{"formula": "a-In-Zn-O (cation ratio In:Zn = 2:1)", "case": "Zn atom (bonded to 4 O; 3.62 Å from the defect) at interstitial H (charge +1; as a hydroxyl; nearest metals In at 2.6 Å, In at 2.7 Å, In at 3.0 Å, In at 3.1 Å and In at 3.1 Å)", "xc": "r²SCAN", "remark": "such values missed their lab check; a learned potential made the glass; includes a lasting rearrangement of the glass", "C_Q (e²qQ/h) of ⁶⁷Zn [MHz]": 33.9, "EFG asymmetry parameter η": 0.72}
{"formula": "a-Ga-Zn-O (cation ratio Ga:Zn = 1:5)", "case": "Zn atom (bonded to 4 O; 3.12 Å from the defect) at an O vacancy holding one H (charge +1; as H on metal; the missing O was bonded to 1 Ga and 2 Zn; nearest metals Zn at 1.7 Å, Zn at 1.9 Å, Ga at 2.4 Å, Zn at 2.8 Å and Zn at 2.8 Å)", "xc": "r²SCAN", "remark": "such values missed their lab check; a learned potential made the glass", "C_Q (e²qQ/h) of ⁶⁷Zn [MHz]": 28.3, "EFG asymmetry parameter η": 0.09}
{"formula": "amorphous In-Zn oxide (In:Zn = 1:3)", "case": "Zn atom (bonded to 5 O; 2.45 Å from the defect) at two interstitial H from a split H2 (charge 0; as one H on metal and a hydroxyl; the metals nearest to either H are Zn at 1.6 Å, Zn at 1.7 Å, Zn at 2.5 Å, Zn at 2.5 Å and In at 2.7 Å)", "xc": "r²SCAN", "remark": "such values missed their lab check; a learned potential made the glass; includes a lasting rearrangement of the glass", "C_Q (e²qQ/h) of ⁶⁷Zn [MHz]": 13.2, "EFG asymmetry parameter η": 0.47}
{"formula": "amorphous In-Zn oxide (In:Zn = 1:5)", "case": "Zn atom (bonded to 4 O; 2.71 Å from the defect) at an O vacancy with one H 2.6 Å away (charge +1; as H on metal; the missing O was bonded to 1 In and 3 Zn; the metals nearest to the vacant site are Zn at 2.4 Å, Zn at 2.6 Å, Zn at 2.7 Å, In at 2.9 Å and Zn at 3.1 Å)", "xc": "r²SCAN", "remark": "such values missed their lab check; a learned potential made the glass; includes a lasting rearrangement of the glass", "C_Q (e²qQ/h) of ⁶⁷Zn [MHz]": -33.8, "EFG asymmetry parameter η": 0.77}
{"formula": "a-In-Zn-O (cation ratio In:Zn = 1:1)", "case": "Zn atom (bonded to 4 O; 3.55 Å from the defect) at an O vacancy holding one H (charge -1; as H on metal; the missing O was bonded to 1 In and 3 Zn; nearest metals Zn at 2.2 Å, Zn at 2.2 Å, Zn at 2.2 Å, In at 2.3 Å and Zn at 2.7 Å)", "xc": "LAK on r2SCAN geometries", "remark": "such values missed their lab check; a learned potential made the glass; it may ionize in a larger cell; metals trap two of the electrons, and in HSE06 such forms are almost never as stable as charge +1", "C_Q (e²qQ/h) of ⁶⁷Zn [MHz]": -31.9}
{"formula": "a-Ga-Zn-O (cation ratio Ga:Zn = 1:2)", "case": "Zn atom (bonded to 3 O and 1 H; to 4 O without the defect; 1.73 Å from the defect) at an O vacancy with one H 4.0 Å away (charge -1; as H on metal; the missing O was bonded to 1 Ga and 2 Zn; the metals nearest to the vacant site are Zn at 1.4 Å, Zn at 1.7 Å, Ga at 2.1 Å, Ga at 3.1 Å and Zn at 3.2 Å)", "xc": "HSE06 on r2SCAN geometries", "remark": "such values missed their lab check; a learned potential made the glass; metals trap two of the electrons, and in HSE06 such forms are almost never as stable as charge +1", "C_Q (e²qQ/h) of ⁶⁷Zn [MHz]": -10.1}
{"formula": "a-In-Zn-O (cation ratio In:Zn = 1:2)", "case": "Zn atom (bonded to 4 O; 3.81 Å from the defect) at an O vacancy (charge 0; the missing O was bonded to 4 Zn; nearest metals Zn at 1.4 Å, Zn at 1.6 Å, Zn at 1.7 Å, Zn at 2.3 Å and Zn at 3.1 Å)", "xc": "LAK on r2SCAN geometries", "remark": "such values missed their lab check; a learned potential made the glass", "C_Q (e²qQ/h) of ⁶⁷Zn [MHz]": 12.8}
{"formula": "amorphous In-Zn oxide (In:Zn = 5:1)", "case": "Zn atom (bonded to 4 O; 3.57 Å from the defect) at an O vacancy holding two H (charge +2; as one H on metal and a hydroxyl; the missing O was bonded to 3 In; nearest metals In at 1.9 Å, In at 2.2 Å, In at 2.7 Å, In at 3.1 Å and In at 3.3 Å)", "xc": "r²SCAN", "remark": "such values missed their lab check; a learned potential made the glass", "C_Q (e²qQ/h) of ⁶⁷Zn [MHz]": 21.1, "EFG asymmetry parameter η": 0.20}
{"formula": "amorphous multicomponent oxide with In, Ga and Zn cations in a mole ratio of 2:1:3", "case": "Zn atom (bonded to 4 O at 1.87 to 2.30 Å), quenched structure 5, no defects", "xc": "r²SCAN", "remark": "such values missed their lab check; a learned potential made the glass", "C_Q (e²qQ/h) of ⁶⁷Zn [MHz]": 37.2, "EFG asymmetry parameter η": 0.86}
{"formula": "amorphous Ga-Zn oxide (Ga:Zn = 1:1)", "case": "Zn atom (neighbours O at 1.89, 2.02, 2.06 and 2.15 Å; nearest metal Ga at 2.80 Å; 2.44 Å from the defect) at interstitial H (charge +1; as a hydroxyl; nearest metals Zn at 2.4 Å, Zn at 2.5 Å, Zn at 2.5 Å, Ga at 3.0 Å and Zn at 3.0 Å)", "xc": "r²SCAN", "remark": "such values missed their lab check; a learned potential made the glass", "C_Q (e²qQ/h) of ⁶⁷Zn [MHz]": -25.2, "EFG asymmetry parameter η": 0.56}
{"formula": "amorphous multicomponent oxide with In, Ga and Zn cations in a mole ratio of 1:1:2", "case": "Zn atom (bonded to 4 O; 3.06 Å from the defect) at interstitial H (charge -1; as H on metal; nearest metals Zn at 1.7 Å, In at 2.0 Å, In at 2.8 Å, Zn at 3.1 Å and Ga at 3.4 Å)", "xc": "LAK on r2SCAN geometries", "remark": "such values missed their lab check; a learned potential made the glass; usually not the lowest form at this charge", "C_Q (e²qQ/h) of ⁶⁷Zn [MHz]": 31.7}
{"formula": "amorphous In-Ga-Zn oxide (In:Ga:Zn = 1:4:1)", "case": "Zn atom (bonded to 4 O and 1 H; to 4 O without the defect; 1.78 Å from the defect) at an O vacancy holding one H (charge -1; as H on metal; the missing O was bonded to 3 Ga and 1 Zn; nearest metals Ga at 1.5 Å, Ga at 1.8 Å, Zn at 2.2 Å, Ga at 2.4 Å and Zn at 3.4 Å)", "xc": "LAK on r2SCAN geometries", "remark": "such values missed their lab check; a learned potential made the glass; it may ionize in a larger cell; metals trap two of the electrons, and in HSE06 such forms are almost never as stable as charge +1", "C_Q (e²qQ/h) of ⁶⁷Zn [MHz]": -26.4}
{"formula": "a-Ga-Zn-O (cation ratio Ga:Zn = 2:1)", "case": "Zn atom (bonded to 5 O at 2.03 to 2.17 Å), quenched structure 3, no defects", "xc": "r²SCAN", "remark": "such values missed their lab check; a learned potential made the glass", "C_Q (e²qQ/h) of ⁶⁷Zn [MHz]": 18.2, "EFG asymmetry parameter η": 0.63}
{"formula": "amorphous multicomponent oxide with In, Ga and Zn cations in a mole ratio of 1:2:1", "case": "Zn atom (bonded to 5 O; 3.41 Å from the defect) at an O vacancy (charge +2; the missing O was bonded to 1 In, 1 Ga and 1 Zn; nearest metals Ga at 1.9 Å, Zn at 2.1 Å, In at 3.0 Å, In at 3.1 Å and In at 3.4 Å)", "xc": "LAK on r2SCAN geometries", "remark": "such values missed their lab check; a learned potential made the glass; the structure isn't a minimum in HSE06; includes a lasting rearrangement of the glass", "C_Q (e²qQ/h) of ⁶⁷Zn [MHz]": -11.5}
{"formula": "amorphous multicomponent oxide with In, Ga and Zn cations in a mole ratio of 1:1:4", "case": "Zn atom (bonded to 4 O; 3.82 Å from the defect) at an O vacancy holding one H (charge +1; as H on metal; the missing O was bonded to 1 In, 1 Ga and 2 Zn; nearest metals Ga at 1.8 Å, Zn at 2.0 Å, In at 2.5 Å, Zn at 2.6 Å and Ga at 3.2 Å)", "xc": "HSE06 on r2SCAN geometries", "remark": "such values missed their lab check; a learned potential made the glass", "C_Q (e²qQ/h) of ⁶⁷Zn [MHz]": -27.9}
{"formula": "amorphous multicomponent oxide with In, Ga and Zn cations in a mole ratio of 1:3:6", "case": "Zn atom (with a share of the trapped electrons; neighbours O at 1.92, 1.92 and 2.33 Å; nearest metal Zn at 2.45 Å; 4.58 Å from the defect) at interstitial H (charge -1; as a hydroxyl; nearest metals Zn at 2.4 Å, Ga at 2.4 Å, Zn at 2.5 Å, Zn at 2.6 Å and Ga at 2.6 Å)", "xc": "HSE06 on r2SCAN geometries", "remark": "such values missed their lab check; a learned potential made the glass; metals trap two of the electrons, and in HSE06 such forms are almost never as stable as charge +1; includes a lasting rearrangement of the glass", "C_Q (e²qQ/h) of ⁶⁷Zn [MHz]": 34.6, "EFG asymmetry parameter η": 0.47}
{"formula": "a-Ga-Zn-O (cation ratio Ga:Zn = 5:1)", "case": "Zn atom (bonded to 5 O; to 4 O without the defect; 3.83 Å from the defect) at an O vacancy holding one H (charge -1; as H on metal; the missing O was bonded to 3 Ga; nearest metals Ga at 1.8 Å, Ga at 1.8 Å, Ga at 2.5 Å, Ga at 3.4 Å and Ga at 3.7 Å)", "xc": "r²SCAN", "remark": "such values missed their lab check; a learned potential made the glass; metals trap two of the electrons", "C_Q (e²qQ/h) of ⁶⁷Zn [MHz]": 18.2, "EFG asymmetry parameter η": 0.21}
{"formula": "amorphous multicomponent oxide with In, Ga and Zn cations in a mole ratio of 3:2:1", "case": "Zn atom (bonded to 5 O; 3.55 Å from the defect) at an O vacancy (charge 0; the missing O was bonded to 1 In and 2 Ga; nearest metals Ga at 1.5 Å, Ga at 1.7 Å, In at 2.7 Å, Ga at 3.3 Å and Zn at 3.6 Å)", "xc": "HSE06 on r2SCAN geometries", "remark": "such values missed their lab check; a learned potential made the glass", "C_Q (e²qQ/h) of ⁶⁷Zn [MHz]": 25.5}
{"formula": "amorphous multicomponent oxide with In, Ga and Zn cations in a mole ratio of 2:3:1", "case": "Zn atom (bonded to 4 O; 2.63 Å from the defect) at interstitial H (charge +1; as a hydroxyl; nearest metals Ga at 2.6 Å, Zn at 2.6 Å, In at 2.7 Å, In at 2.7 Å and In at 2.7 Å)", "xc": "HSE06 on r2SCAN geometries", "remark": "such values missed their lab check; a learned potential made the glass; the structure isn't a minimum in HSE06; includes a lasting rearrangement of the glass; the sign means little, as η is near 1", "C_Q (e²qQ/h) of ⁶⁷Zn [MHz]": -35.1}
{"formula": "amorphous multicomponent oxide with In, Ga and Zn cations in a mole ratio of 2:1:2", "case": "Zn atom (bonded to 4 O; 2.50 Å from the defect) at two interstitial H from a split H2 (charge 0; as one H on metal and a hydroxyl; the metals nearest to either H are In at 1.9 Å, Zn at 2.4 Å, Zn at 2.4 Å, Zn at 2.5 Å and Zn at 2.5 Å)", "xc": "r²SCAN", "remark": "such values missed their lab check; a learned potential made the glass", "C_Q (e²qQ/h) of ⁶⁷Zn [MHz]": -24.6, "EFG asymmetry parameter η": 0.54}